Calculated properties

When a free-standing 2D crystal of ordered PbSe<sub>0.5</sub>Te<sub>0.5</sub> is calculated with rev-vdW-DF2, the average nearest-neighbor distance ⟨d<sub>NN</sub>⟩ is 2.968 Å, the thickness t measured between outermost atomic centres is 9.496 Å, the a is 4.477 Å, the lattice parameter b is 4.548 Å and the average distance from the Pb site to the atoms in its nearest-neighbour shell is 2.994 Å. We ran DFT (PBE) on Ti2Ta2Co5Ni (space group P4/mmm) and found that its magnetic moment per atom is 0.35 Bohr magnetons per atom.